Calculated properties

PBE0@PBE gives the (11-20) surface of CdZnTe2 in R3m (6.6 Å film) a valence band maximum below the vacuum level of 6.06 eV.
PBE0@PBE gives a trirutile MgTa2O6(0 0 1) slab (9.2 Å film) a valence band maximum below the vacuum level of 9.25 eV.